Computed values

- an antiparallel bilayer of H-WTe2 on SnS2 in AbC BaB stacking, sites lettered from the bottom, anions in capitals, strained to a common lattice: HSE06-D3(BJ) on r²SCAN+rVV10 geometries (remark: not checked against measurements; rough, as the gap is nearly or fully closed; sensitive to the layer spacing, which this method didn't relax) energy relative to AbC AcA stacking 40.99 meV per unit cell